Computed values

CdBe2Se2S in Cc by MS2 => computed Eg 2.99 eV
Mg3Sn5O8 in Cmm2, two-dimensional structure, 1 layer thick by LDA => computed Eg 2.14 eV